First-principles data

wurtzite CdSe (P63mc) with I on 1.39% of the Se sites (2.4×10²⁰ cm⁻³), periodic array of neutral dopants, at the undoped r2SCAN+rVV10 lattice, site symmetry 3m | r²SCAN (remark: not checked against measurements) | avg. NN bond length at the I atom: 3.004 Å | shortest bond length around I: 2.996 Å | max. I NN distance: 3.027 Å | shift of I away from its nominal lattice site: 0.02 Å | mean radius R1 of the replaced atom's first coordination shell in the dopant-free host: 2.642 Å
wurtzite CdSe (P63mc) with I on 2.78% of the Se sites (4.9×10²⁰ cm⁻³), periodic array of neutral dopants, at the undoped r2SCAN+rVV10 lattice, site symmetry 3m | r²SCAN (remark: not checked against measurements) | avg. NN bond length at the I atom: 2.997 Å | shortest bond length around I: 2.992 Å | max. I NN distance: 3.010 Å | shift of I away from its nominal lattice site: 0.01 Å | mean radius R1 of the replaced atom's first coordination shell in the dopant-free host: 2.642 Å